{"compound": "ZrGeO4", "space_group": "#31", "method": "GGA-PBE", "hole mass (harmonic mean over directions) [m_e]": 1.856, "shear modulus (Hill average) [GPa]": 100.4, "Young's modulus (Hill average) [GPa]": 257.6, "Poisson's ratio (Hill average)": 0.283, "longitudinal speed of sound in a polycrystal [km/s]": 7.751}
{"compound": "LaYAl2O6", "space_group": "#121", "method": "GGA-PBE", "remark": "doubtful", "hole mass (harmonic mean over directions) [m_e]": 1.082}
{"compound": "Tl2IBr", "space_group": "#123", "method": "r2SCAN+rVV10", "hole mass (harmonic mean over directions) [m_e]": 0.305}
{"compound": "BaSr2Cl6", "space_group": "#174", "system": "-1.5% biaxial strain in the (0001) plane", "method": "r²SCAN", "remark": "doubtful", "hole mass (harmonic mean over directions) [m_e]": 1.362}
{"compound": "HfPt2S6", "space_group": "#12", "method": "r2SCAN+D3(BJ)-ATM", "hole mass (harmonic mean over directions) [m_e]": 1.126}
{"compound": "Ba3AlPO7", "space_group": "#186", "method": "r²SCAN", "remark": "doubtful", "hole mass (harmonic mean over directions) [m_e]": 1.398}
{"compound": "LaScO3", "space_group": "#156", "method": "GGA-PBE", "hole mass (harmonic mean over directions) [m_e]": 2.005}
{"compound": "MgCdZn2O4", "space_group": "#38", "method": "r²SCAN", "hole mass (harmonic mean over directions) [m_e]": 0.674}
{"compound": "bayerite (H3AlO3)", "system": "-3% biaxial strain in the (100) plane, other dimensions held", "method": "PBE+D3", "hole mass (harmonic mean over directions) [m_e]": 1.329}
{"compound": "LuAgSSe", "space_group": "#109", "method": "r2SCAN+D3(BJ)", "hole mass (harmonic mean over directions) [m_e]": 0.525}
{"compound": "Bi3AsSe6", "system": "2D sheet, +1.2% uniaxial strain along a shortest lattice vector", "method": "GGA-PBE", "remark": "doubtful", "hole mass (harmonic mean over directions) [m_e]": 1.377}
{"compound": "SnGeSi2O8", "space_group": "#35", "method": "GGA-PBEsol", "hole mass (harmonic mean over directions) [m_e]": 1.352}
{"compound": "Hf3ZrSe8", "space_group": "#12", "system": "+1% biaxial strain in the (100) plane", "method": "r2SCAN+D3(BJ)", "hole mass (harmonic mean over directions) [m_e]": 0.553, "energy relative to the unstrained cell [meV/atom]": 2.146, "mean in-plane stress, positive in tension [GPa]": 1.409}
{"compound": "Ba2TiSnO6", "space_group": "#38", "method": "LDA+U", "remark": "doubtful", "hole mass (harmonic mean over directions) [m_e]": 1.299}
{"compound": "AgAlW2O8", "space_group": "#15", "method": "GGA-PBE", "hole mass (harmonic mean over directions) [m_e]": 1.848}
{"compound": "GeZr2O6", "space_group": "#71", "method": "revPBE", "remark": "doubtful", "hole mass (harmonic mean over directions) [m_e]": 1.077}
{"compound": "Ga2TeSe", "space_group": "#187", "system": "P-6m2 order with 5% unlike pairs", "method": "PBE+D3(BJ)", "hole mass (harmonic mean over directions) [m_e]": 0.140, "energy relative to the P-6m2 order with 30% unlike pairs [meV/atom]": -0.354}
{"compound": "InGaAl2AsP2Sb", "space_group": "#6", "method": "WC", "remark": "doubtful: the gap is so narrow that the bands may be inverted", "hole mass (harmonic mean over directions) [m_e]": 0.152}
{"compound": "Sn2S3Se", "space_group": "#6", "system": "+3% biaxial strain in the (100) plane", "method": "r2SCAN+rVV10", "hole mass (harmonic mean over directions) [m_e]": 0.467, "energy relative to the unstrained cell [meV/atom]": 18.99, "mean in-plane stress, positive in tension [GPa]": 4.075}
{"compound": "KLaHf2O6", "space_group": "Pmm2", "method": "vdW-DF-cx", "remark": "doubtful", "hole mass (harmonic mean over directions) [m_e]": 1.696}
{"compound": "TiCl4", "space_group": "#13", "method": "GGA-PBE", "remark": "doubtful", "hole mass (harmonic mean over directions) [m_e]": 1.288}
{"compound": "WMoS4", "space_group": "P-6m2", "method": "PBE+D3(BJ)", "hole mass (harmonic mean over directions) [m_e]": 0.675}
{"compound": "HfZr2SiO8", "space_group": "Amm2", "method": "LDA", "remark": "doubtful", "hole mass (harmonic mean over directions) [m_e]": 2.323}
{"compound": "Na4AgCl5", "space_group": "#71", "method": "PW91", "remark": "doubtful", "hole mass (harmonic mean over directions) [m_e]": 1.566}